Computed values

* pyrite-type HInO2, started as P213: DFT (PBE) (remark: doubtful: it includes the strain energy of another functional's geometry) E_form -1.34 eV atom⁻¹
* Ba2ZrNbO6 (P4/mmm, tetragonal): SevenNet-l3i5 (machine-learned potential) Hill-averaged shear modulus GH 76.30 GPa, Young's modulus (Voigt–Reuss–Hill average) 195.8 GPa, Poisson's ratio νH in the Hill approximation 0.283, speed of sound (longitudinal, polycrystalline) 6.385 km s⁻¹, transverse sound velocity vt of the polycrystalline aggregate 3.512 km s⁻¹, Debye temperature from elastic constants 473.7 K
* Ag2MnSnS4 (I-42m, tetragonal), +2% biaxial strain in the (001) plane, other dimensions held: revPBE (remark: doubtful) DOS near EF (about ±0.2 eV) 0.048 states/eV per atom, spin polarization P close to the Fermi level 21.03 %
* In2YAlN4 (Ama2, orthorhombic): DFT (PBEsol) (remark: doubtful: it relaxed to a cell whose proportions differ from the given one's by over 8%) average volume per atom 14.6 Å³ per atom